DFT results

Crystal	System	Theory	Remark	Mean O 1s core-level binding-energy shift over 32 sites (relative to the O mean in the defect-free film) [eV]	O 1s core-level binding energy shift relative to the O average in the defect-free film (minimum over 32 sites) [eV]	Maximum ΔEB(O 1s) over 32 sites, referenced to the mean for O in the defect-free film [eV]	Mean core-level binding-energy shift ΔEB of O 1s (4 sites bonded to 2 Ga and 1 Zn, zero at the O average of the defect-free film) [eV]	Mean core-level binding-energy shift ΔEB of O 1s (4 sites bonded to 1 Ga and 2 Zn, zero at the O average of the defect-free film) [eV]	Mean core-level binding-energy shift ΔEB of O 1s (3 sites bonded to 1 In and 2 Ga, zero at the O average of the defect-free film) [eV]
InGaZnO4 in a low-density amorphous state at 5.24 g/cm³	O atom (of those within 4 Å) whose 1s level changes most at interstitial H (charge -1)	LAK ΔSCF on r2SCAN geometries	not checked against measurements; a learned potential made the glass; without the cell's charged background, about 0.2 eV higher per unit of positive charge; some sites aren't minima in HSE06; some sites include a lasting rearrangement of the glass; most sites probably have a lower form	-0.34	-1.51	0.50	-0.06	-0.34	0.00